First-principles data

formula, symmetry, theory, result
thallium(I) orthovanadate, P6₃, r2SCAN, density 7.02 g/cm³; energy above competing phases -42 meV/atom; cohesive energy 4.47 eV/atom
half-Heusler HfRuSb, -, isotropic Eliashberg theory in PBEsol, superconducting temperature by isotropic Eliashberg theory 2.3 K
Br₆Cs₂GePb, P2₁/m, r2SCAN+rVV10, bulk modulus 13 GPa
F₂GeIK, P2₁/m, r2SCAN+rVV10, net magnetic moment 0.0 μB/atom